Simulation summary

compound; symmetry; system; method; remark; result
SnGeBi₄Te₈; -; two-dimensional crystal, both in-plane lattice constants changed by +3.6%; revTPSS; -; E_vac − E_CBM 4.78 eV
GePb₄C₅; No. 160; -; optB88-vdW; -; N(E) within ~0.2 eV of E_F 0.420 states/eV per atom
scandium orthotantalate (ScTaO₄); No. 36; -; PBEsol; doubtful; hole effective mass m_h* harmonically averaged over directions 1.453 m0
SnMgSeTe; No. 187; 1 GPa; LDA; -; average volume per atom 33.7 Å3/atom
VCr₂Te₄; No. 12; -3% biaxial (001) strain at constant perpendicular cell length; LDA; -; "N(E) within ~0.2 eV of E_F 0.608 states/eV per atom; spin polarization near E_F 35.59 %; largest local spin magnetic moment μ_spin 2.727 μ_B"
Al₂GaIn₃N₆; No. 156; (112̄0) plane strained biaxially by +2.4%; PBEsol; -; computed direct band gap 0.275 eV
Zn₃Cd₃Se₂Te₄; No. 156; uniaxial strain ε = +2% along [11̄00]; PBE; -; "strain energy E_s 1.698 meV/atom; tension-positive uniaxial stress 0.938 GPa"
Cs2LiIrC6N6; Fm-3m; +2.4% biaxial strain in the (001) plane; HSE06@PBE; -; computed direct band gap 6.965 eV